DFT results

| Compound | Symmetry | System | Functional | Remark | Result |
|---|---|---|---|---|---|
| ZrGeSi$_2$O$_8$ | P2/m | -1% biaxial strain in the (100) plane | DFT (r2SCAN) | - | harmonic average of the effective mass of holes over crystal directions 1.613 m_0 |
| SrCa$_3$Hg$_2$Sn$_2$ | P$\bar{4}$m2 | +3% uniaxial strain along [001] | PET-MAD-S 1.6 (machine-learned potential) | - | volume 29.6 Å³/atom |
| Mn$_2$CoNi | Pmmm | +2.4% biaxial strain in the (010) plane | DFT (r2SCAN) | - | highest spin moment of any atom 3.440 μ_B |
| Cs5RbF6 | P-3m1 | - | DFT (PBEsol) | without LO-TO splitting | highest phonon wavenumber at q = 0 (without LO–TO splitting) 236 cm⁻¹ |